Calculated properties

According to PET-MAD-S 1.6 (machine-learned potential), orthorhombic Mg3ZnO4 (space group Pmmm) (under 16 GPa) has a volume of 8.6 Å³ per atom.